## La2YSbP [Pmc21]
revTPSS results
density of states within about 0.4 eV of the Fermi level: 0.817 states/eV per atom

## δ-Pd2Al3, Pb substitutional on Pd, 8.33% Pb
LDA results
density of states within about 0.4 eV of the Fermi level: 0.208 states/eV per atom

## Zr3Se4, slab cut parallel to the (001) plane, about 12 Å thick, with S for the outermost Se
PBEsol results
density of states within about 0.2 eV of the Fermi level: 0.410 states/eV per atom

## Sc3Fe2RuSi3 [Amm2]
PBEsol results
density of states within about 0.4 eV of the Fermi level: 0.587 states/eV per atom
spin polarisation near the Fermi level: -8.28 %
largest spin moment on one atom: 0.429 μB
energy of mixing from ScRuSi and ScFeSi in the P-62m structure: 1.096 meV/atom